First-principles data

Within LAK, Sn6SiC3 in R3m, no. 160 (remark: doubtful: it includes the strain energy of another functional's geometry) is found to have a formation energy from the elements of 0.6 eV/atom.

Within DFT (r2SCAN), NbIr in Pmma is found to have a formation energy from the elements of -0.6 eV/atom.

Pb2SSe in R-3m, no. 166 was studied in r2SCAN+rVV10, where its formation energy from the elements equals -0.7 eV/atom.

Within DFT (r2SCAN), PbCdSeTe in R3m, no. 160 (remark: doubtful: it includes the strain energy of another functional's geometry) is found to have a formation energy from the elements of -0.5 eV/atom.

Cd5STe4 in R3m was studied in DFT (LDA), where its formation energy from the elements equals -0.3 eV/atom.

Within optB88-vdW, HfZrVTe6 in P3m1, no. 156 (remark: doubtful: it includes the strain energy of another functional's geometry) is found to have a formation energy from the elements of -0.6 eV/atom.

Within PET-OMAD-S (machine-learned potential), HfZr3Si4 in Pmmm, no. 47 is found to have a formation energy from the elements of -0.6 eV/atom.

InB3N4 in C2/m, no. 12 was studied in r2SCAN+rVV10 (remark: doubtful: it includes the strain energy of another functional's geometry), where its formation energy from the elements equals -0.7 eV/atom.

SnSiO4 in C2/m was studied in PW91 (remark: doubtful: it includes the strain energy of another functional's geometry), where its formation energy from the elements equals -2.1 eV/atom.

Within PET-OMat-S (machine-learned potential), Fe3CoNi3 in Imm2 is found to have a formation energy from the elements of 0.0 eV/atom.

TaMoS4 in P-6m2, no. 187 was studied in DFT (r2SCAN) (remark: doubtful: it includes the strain energy of another functional's geometry), where its formation energy from the elements equals -1.1 eV/atom.

Within WC, HfSiC2 in R3m (remark: doubtful: it includes the strain energy of another functional's geometry) is found to have a formation energy from the elements of 0.0 eV/atom.

Within DFT (PBEsol), B2 PdTi in Pm-3m, no. 221 is found to have a formation energy from the elements of -0.5 eV/atom.

Within DFT (PBE), TiNbMo2O10 in P4mm is found to have a formation energy from the elements of -2.3 eV/atom.

Within PET-OMAD-S (machine-learned potential), TaMoP2Cl2 in P-6m2, no. 187 (remark: doubtful: it includes the strain energy of another functional's geometry) is found to have a formation energy from the elements of -0.5 eV/atom.

Within DFT (r2SCAN), Fe2PtNi in P2/m, no. 10 (remark: doubtful: it includes the strain energy of another functional's geometry) is found to have a formation energy from the elements of -0.1 eV/atom.

Within DFT (PBEsol), a sheet of WMoS4 is found to have a formation energy from the elements of -1.0 eV/atom.

YRe2 in P63/mmc, no. 194 was studied in PET-MAD-S 1.6 (machine-learned potential), where its formation energy from the elements equals -0.2 eV/atom. In the lab, it shows a formation enthalpy of -32.45 kcal/mol (298 K).

Pd4HfSi in Pmmn, no. 59 was studied in DFT (PBE), where its formation energy from the elements equals -0.6 eV/atom.

Within PBE+D3(BJ), Hf2SSe3 in P3m1 is found to have a formation energy from the elements of -1.4 eV/atom.

Within MACE-MPA-0 (machine-learned potential), Co2RuSi6 in P-3m1, no. 164 is found to have a formation energy from the elements of -0.4 eV/atom.

BaSrMn2O6 in Fm-3m was studied in DFT (r2SCAN) (remark: not the ground state; doubtful: it includes the strain energy of another functional's geometry), where its formation energy from the elements equals -2.5 eV/atom.

Within PET-OMAD-S (machine-learned potential), Nb3In in Pm-3n is found to have a formation energy from the elements of 0.0 eV/atom.

CsRbGe2Cl6 in P4/mmm, no. 123 was studied in DFT (r2SCAN) (remark: doubtful: it includes the strain energy of another functional's geometry), where its formation energy from the elements equals -1.5 eV/atom.